Simulation summary

| compound | space group | case | functional | remark | result |
|---|---|---|---|---|---|
| iridium monosilicide | #62 | dissolved Be, chemical-potential range limited by precipitation of the pure elements or by vacancies forming spontaneously, without other compounds as competing phases | PBEsol on r2SCAN geometries | the same calculation in r2SCAN missed its lab check | equilibrium Ea for Si-vacancy-assisted diffusion from the ground-state site, Ir-rich 2.95 eV; equilibrium activation energy for diffusion by the Si vacancy mechanism, relative to its most stable site (Si-rich limit) 5.99 eV |
| niobium disilicide | #180 | dissolved La, chemical-potential range limited by precipitation of the pure elements or by vacancies forming spontaneously, without other compounds as competing phases | optB86b-vdW on r2SCAN geometries | the same calculation in r2SCAN missed its lab check | equilibrium Ea for Si-vacancy-assisted diffusion from the ground-state site, Nb-rich 1.47 eV; equilibrium activation energy for diffusion by the Si vacancy mechanism, relative to its most stable site (Si-rich limit) 4.07 eV |